Computed values

monoclinic Ag2HgGeTe3S [Cm, no. 8]
functional: HSEsol
atomic volume: 28.6 Å³ per atom

Li3UO4 [I4/mmm]
functional: DFT-r2SCAN
atomic volume: 10.4 Å³ per atom

BaNiTeO6 [P312]
functional: r²SCAN+U
atomic volume: 14.3 Å³ per atom

tetragonal La32PN31 [P4mm, no. 99]
functional: r²SCANh
atomic volume: 19.0 Å³ per atom